Computed values

3C-carborundum, H_i-V_Si associate, 3C polytype, charge -1, spin 1, about C3v symmetry, nucleus: Si with 4 C at 1.83 to 1.91 Å, 1.83 Å from the atom with the most spin, mean of 3 alike by DD-PBE0 on HSE06 geometries -> Voronoi spin population of the atom 0.003 electrons
low quartz (silicon(IV) oxide), P_Si-As_Si associate, charge +1, spin 1/2, about C1 symmetry, nucleus: P with 4 O at 1.52 to 1.54 Å, part of the defect, 3.14 Å from the atom with the most spin by PBEsol on HSE06 geometries (remark: this charge is never the stable one) -> Voronoi spin population of the atom 0.010 electrons
elemental silicon, Rh_Si center, charge 0, spin 1/2, about C3v symmetry, nucleus: Si with 4 Si at 2.35 to 2.36 Å, 3.79 Å from the atom with the most spin, mean of 3 alike by r²SCAN on HSE06 geometries (remark: sensitive to the k-mesh) -> Voronoi spin population of the atom 0.028 electrons
beta-Si3N4 (space group P63/m), vacancy of N next to interstitial H, charge +1, spin 1/2, on the N site with 3 Si at a mean 1.73 Å, about Cs symmetry, nucleus: Si with 3 N at 1.69 to 1.71 Å, 3.1 Å from the atom with the most spin by DD-PBE0 on HSE06 geometries (remark: this charge is never the stable one) -> Voronoi spin population of the atom 0.160 electrons
monoclinic hafnium(IV) oxide, F_O-F_O associate, charge -1, spin 1/2, on the O site with 3 Hf at a mean 2.08 Å and the O site with 3 Hf at a mean 2.08 Å, about C1 symmetry, nucleus: Hf with 6 O at 2.03 to 2.39 Å and 1 F at 2.33 Å, 3.56 Å from the atom with the most spin by r²SCAN on HSE06 geometries -> Voronoi spin population of the atom -0.002 electrons
zinc-blende SiGe (space group F-43m), C on Si's site next to a vacancy of Si, an ordered alloy, charge -1, spin 1/2, about Cs symmetry, nucleus: Si with 4 Ge at 2.39 to 2.45 Å, 2.42 Å from the atom with the most spin, mean of 2 alike by PBEsol on HSE06 geometries (remark: the ground state is unsure; may be spin-contaminated) -> Voronoi spin population of the atom 0.021 electrons
Si2N2O (space group Cmc21), interstitial H next to interstitial H, charge +1, spin 1/2, about C1 symmetry, nucleus: Si with 1 O at 1.62 Å and 3 N at 1.72 to 1.73 Å, 2.72 Å from the atom with the most spin by DFT-HSE06 (remark: this charge is never the stable one) -> Voronoi spin population of the atom -0.002 electrons, spin-up minus spin-down p occupation in the atom's PAW sphere -0.001 electrons, d-orbital spin population in the atom's PAW sphere -0.001 electrons